Calculated properties

Crystal, Symmetry, System, Method, Remark, Formation energy [eV per atom]
Cu2SiSeTe2, Cmc21, -, MACE-MPA-0 (machine-learned potential), -, -0.14
Fe-Pt-Ni compound Fe3Pt2Ni, C2/m, -, DFT (PBEsol), -, -0.09
Ba-Rh-Pt-In compound BaRhPtIn2, P4/nmm, -, PET-OMat-S (machine-learned potential), -, -0.56
MgSc2Br6 (magnesium scandium bromide), C2/m, "freestanding sheet, 1L", DFT (r2SCAN), doubtful: it includes the strain energy of another functional's geometry, -1.83
Zr-Pt compound Zr5Pt3, P-4m2, -, SCAN, doubtful: it includes the strain energy of another functional's geometry, -0.95
Nb-Co-Ru-Al compound Nb2CoRuAl, C2/c, -, DFT (PBEsol), -, -0.22
Au-Ag-Cd compound Au4Ag3Cd2, C2/m, -, r²SCAN+rVV10, doubtful: it includes the strain energy of another functional's geometry, -0.15
Ti-Ta-Ni-Al compound Ti2TaNi2Al5, P4/mbm, -, AM05, doubtful: it includes the strain energy of another functional's geometry, -0.43
Ca-Mg-Cu compound CaMgCu, P4/nmm, -, BEEF-vdW, -, -0.14
Sr2Ag4TeS3, Amm2, -, DFT (PBEsol), doubtful: it relaxed to a cell whose proportions differ from the given one's by over 8%, -0.77
RhNi3Se8 (rhodium nickel selenide), P-3m1, "freestanding sheet, 1L", PET-OMat-S (machine-learned potential), doubtful: it includes the strain energy of another functional's geometry, -0.26
ScGaSi2O7, C2, -, SevenNet-l3i5 (machine-learned potential), -, -2.72
Ba-La-Ir compound BaLa8Ir4, C2/m, -, hybrid DFT (HSE06), doubtful: it includes the strain energy of another functional's geometry, -0.62
aluminum orthovanadate (AlVO4), Cmcm, -, hybrid DFT (HSE06), -, -2.73
Sr4PSbCl2, P2/m, -, hybrid DFT (HSE06), -, -1.72
Nb2WS6 (niobium tungsten sulfide), C2/m, "freestanding sheet, 1L", DFT (LDA), doubtful: it includes the strain energy of another functional's geometry, -1.05
YCo3Ir2, P6/mmm, -, DFT (PBEsol), -, -0.13
MgVO3 (magnesium vanadium oxide), Cmcm, -, DFT (PBEsol), -, -2.57
Cu2ZnGeTe3Se, Cm, -, PET-MAD-S 1.6 (machine-learned potential), -, -0.28
Co-Pt-Cu compound CoPt3Cu3, R3m, -, DFT (r2SCAN), -, 0.04
MoIr3, P63/mmc, -, OFR2, -, -0.35
Ta-W-Mo compound Ta3W4Mo2, P-3m1, -, hybrid DFT (HSE06), doubtful: it includes the strain energy of another functional's geometry, -0.08
TaFe4Al3, P4/mmm, -, PET-OMat-S (machine-learned potential), -, -0.33
Hf6AlAs2 (hafnium aluminum arsenide), P-62m, -, MS-B86bl, -, -0.64